Simulation summary

Calculations on Sn2Pb3S3Se2 (space group I4mm) with sX-LDA yield a computed direct band gap of 0.335 eV.